| Crystal | Symmetry | Functional | Result |
|---|---|---|---|
| AlTc3O12 | R3c | r2SCAN | electron mass (in the ab plane) 7.7 m_e; electron mass (along c) 13 m_e |
| Cs₂GeTe₃O₁₂ | R-3m, #166 | r2SCAN | electron mass (in the ab plane) 0.29 m_e; electron mass (along c) 0.26 m_e |
| BaSr2In2O6 | I4/mmm | r2SCAN | electron mass (in the ab plane) 0.30 m_e; electron mass (along c) 0.78 m_e |
| BiMn₂SnO₆ | P1, #1 | r2SCAN+U | electron mass (at 3° from a) 2.6 m_e; electron mass (at 2° from [01−1]) 5.6 m_e; electron mass (at 7° from [1−1−1]) 35 m_e |
| Cs₃KCu₂F₉ | P-3m1, #164 | r2SCAN | electron mass (in the ab plane) 34 m_e |
| Sr₄Bi₄Mn₂Nb₄O₂₃ | C2/m, #12 | r2SCAN+U | electron mass (at 10° from [10−1]) 0.34 m_e; electron mass (at 10° from [101]) 0.37 m_e |
| Pb₂Sb₂S₅ | Pnma, #62 | r2SCAN+rVV10 | electron mass (along b) 0.19 m_e; electron mass (along c) 1.2 m_e; electron mass (along a) 2.6 m_e |
| Ag₆SeSF₂ | P1, #1 | r2SCAN | electron mass (at 9° from [1−11]) 0.29 m_e; electron mass (at 19° from [11−1]) 0.42 m_e; electron mass (at 17° from [1−1−1]) 0.77 m_e |
| RbInVBr₆ | P-31c, #163 | r2SCAN+U+rVV10 | electron mass (in the ab plane) 0.95 m_e; electron mass (along c) 1.4 m_e |
| CeHCl₂ | P6₃/mmc, #194 | r2SCAN+rVV10 | electron mass (in the ab plane) 18 m_e |
| CsKMo₃O₁₀ | P-1, #2 | r2SCAN | electron mass (at 12° from a) 9.2 m_e; electron mass (at 15° from c) 16 m_e |
| BaCa2MoN4 | Pbca | r2SCAN | electron mass (along a) 0.97 m_e; electron mass (along c) 1.9 m_e; electron mass (along b) 8.2 m_e |